Computed values

When Ba2SrZn in Cmm2 is calculated with BEEF-vdW, the density of states N(E) averaged over approximately EF ± 0.4 eV is 1.245 states/eV per atom. We ran PBEsol+SOC on CoMn4PdV6 in I4/mmm, no. 139 and found that its density of states N(E) averaged over approximately EF ± 0.4 eV is 0.907 states/eV per atom, its max. atomic spin moment ms is 0.908 μB and its maximum absolute local orbital moment is 0.034 μB. We ran DFT (LDA) on Au3Pd in Fmmm, no. 69 and found that its density of states N(E) averaged over approximately EF ± 0.4 eV is 0.347 states/eV per atom. When MoV3W in Cmcm, no. 63 is calculated with optB88-vdW, the density of states N(E) averaged over approximately EF ± 0.4 eV is 1.071 states/eV per atom. When C6Si5W in P3m1, no. 156 is calculated with DFT-PBEsol, the density of states N(E) averaged over approximately EF ± 0.4 eV is 0.181 states/eV per atom, the GH is 153.5 GPa, the Hill-averaged Young's modulus is 376.0 GPa, the second-order elastic constant C11 is 468.2 GPa, the second-order elastic constant C12 is 125.9 GPa and the second-order elastic constant C13 is 84.93 GPa. We ran DFT (LDA) on Al9Ca2La in R-3m, no. 166 and found that its density of states N(E) averaged over approximately EF ± 0.4 eV is 0.456 states/eV per atom. We ran rVV10 on PtS3Se5V3 in P3m1, no. 156 (lattice fixed to that of Sn3PtS3Se5) and found that its density of states N(E) averaged over approximately EF ± 0.4 eV is 0.815 states/eV per atom, its spin polarisation near the Fermi level is 76.39 % and its max. atomic spin moment ms is 1.516 μB. When La4Pd3O8 in I4/mmm (+1.6% biaxial strain in the (001) plane) is calculated with TM, the density of states N(E) averaged over approximately EF ± 0.4 eV is 0.157 states/eV per atom.